DFT results

* ordered Sn0.5Ge0.5P0.5As0.5 (#160), with the lattice vectors of ZnGePAs: DFT-LDA density of states within about 0.2 eV of the Fermi level 0.611 states/eV per atom, mean Fermi velocity 6.935 10⁵ m/s
* CuSi2Zr (#129), with the lattice vectors of ZrCuGe2: HSE06 hybrid DFT (remark: without LO-TO splitting) top optical phonon 319 cm⁻¹
* ordered SnSSe0.5Te0.5 (#156): optB88-vdW energy of formation -0.29 eV per atom
* PtZnZr4 (#65): r²SCAN+SOC energy of formation -0.48 eV per atom
* ordered Mg0.4Zn0.6S0.2Se0.8 (#160), ε_biax = +1.6% in the (10-10) plane: TASK theoretical smallest direct gap 3.042 eV
* ordered Zn0.25Cd0.75Se0.25Te0.75 (#160): HSE06 hybrid DFT mean electron mass 0.12 electron masses
* PbSi5 (#12), ε_biax = +1.2% in the (001) plane: PET-OMAD-S (machine-learned potential) energy relative to the unstrained cell 2.797 meV/atom, mean in-plane stress, positive in tension 1.635 GPa
* ordered In0.25Al0.75Sb0.25As0.75 (#156), ε_biax = +1.5% in the (10-10) plane: r2SCAN meta-GGA lowest optical phonon at the zone centre (negative if imaginary) 41.85 cm⁻¹